First-principles data

According to r²SCAN, CaZr(BO3)2 (space group R-3) has a calculated band-gap energy of 5.05 eV. At the r²SCAN level, KNa2B3O6 (space group Cc) (NSP calculation) shows a density of 2.46 g cm⁻³ and a cohesion energy of 5.65 eV per atom. According to GGA-PBEsol, Zr3P2Te (space group P63/mmc) has a formation energy of -1.30 eV per atom. At the r2SCAN+rVV10 level, NaGaI3Br (space group P21/c) shows a volume per atom of 37.1 Å^3/atom. At the HSE level, TlFeS2 (space group C2/m) shows a calculated smallest direct band-gap energy Eg,dir of 2.44 eV. At the r²SCAN level, PaPtIn (space group F-43m) shows a calculated smallest direct band-gap energy Eg,dir of 0.32 eV. At the GGA-PBEsol level, PaIrGa2 (space group Cmcm) shows a volume per atom of 17.7 Å^3/atom. According to r²SCAN, Na2LiAuSe2 (space group Ibam) has a density of 4.80 g cm⁻³, an energy relative to competing phases of 20 meV/atom and a cohesion energy of 3.07 eV per atom. According to r2SCAN+rVV10, BiCl2F (space group P21/m) has a net magnetization of 0.00 μB per atom. According to r²SCAN, tetragonal ZrO2 (temperature: 300, grain: 20) has a r2SCAN-BTE phonon thermal conductivity at 300 K, maximised over all directions of 6.09 W m⁻¹ K⁻¹, a r2SCAN BTE phonon thermal conductivity κph in the direction of poorest heat conduction at 300 K of 4.41 W m⁻¹ K⁻¹, a r2SCAN Boltzmann-transport lattice thermal conductivity anisotropy (highest/lowest direction) at 300 K of 1.38, a direction-averaged phonon thermal conductivity of the isotopically pure crystal at 300 K from the Boltzmann transport equation with r2SCAN of 5.55 W m⁻¹ K⁻¹, a r2SCAN BTE mode-averaged phonon linewidth normalized by frequency at 300 K of 5.1 % and a coherence fraction κC/(κP + κC) at 300 K from r2SCAN BTE calculations of 9 %. At the r2SCAN, for the best-conducting or the mean polarisation level, BaPdSi3 (space group I4mm) shows an energy of the first plasmon for the polarisation of highest conductivity or averaged over polarisations of 13.81 eV. According to r²SCAN, SrHg2GeF6 (space group Fm-3m) has a static relative permittivity εs entering the polaron model of 10.5. According to Boltzmann equation in r2SCAN+rVV10, RaSrAs2 (space group P-6m2) has an average lattice thermal conductivity at 300 K (r2SCAN+rVV10) of 3.03 W m⁻¹ K⁻¹. According to r²SCAN, NaSbP2S6 (space group P21) has a volume per atom of 23.8 Å^3/atom. At the r²SCAN level, Lu6Be5F28 (space group I-4m2) shows a formation energy of -3.99 eV per atom. At the GGA-PBEsol level, AgTaS2 (space group P63/mmc) shows a ρ(300 K) of 137.7 micro-ohm cm.